Calculations on the reaction CH₂CC* + O* → CHCC* + OH* on the Ru(10-15) surface with r²SCAN+rVV10//rev-vdW-DF2 (remark: not checked against measurements) yield a reaction energy (each species adsorbed separately) of 0.54 eV. Calculations on conversion of surface-bound cyclo[C(CH₂CH₃)CHCH(O)CHCHCH] to cyclo[C(CHCH₃)CHCH(O)CHCHCH] by O adatoms, with OH* as co-product, on Mo(111) with RPBE//rev-vdW-DF2 (remark: not checked against measurements) yield a reaction energy (each species adsorbed separately) of 0.16 eV.